Compound & Symmetry & Theory & Result & observed \\
\hline
VCrB2 & Amm2 & DFT (r2SCAN) & modulus of elasticity in shear 237 GPa; modulus of elasticity 564 GPa & - \\
orthorhombic InGaAs2 & Pna2_1 & Boltzmann equation in r²SCAN+rVV10 & relative coherence contribution to the lattice thermal conductivity at 300 K (BTE, r2SCAN) 0.85 %; lattice thermal conductivity anisotropy ratio κ_max/κ_min at 300 K (BTE, r2SCAN) 1.06; r2SCAN BTE phonon thermal conductivity κ_ph in the direction of poorest heat conduction at 300 K 14.26 W/(m K); average relative linewidth ⟨Γ/ω⟩ at 300 K from the r2SCAN phonon Boltzmann equation 0.81 %; direction-averaged lattice thermal conductivity κ_L at 300 K from dispersion-corrected r2SCAN 14.7 W/(m K) & In0.5Ga0.5As (alloy, F-43m): thermal conductivity 0.05 W/(cm K) (polycrystal, lattice part, minimum of the alloy series) \\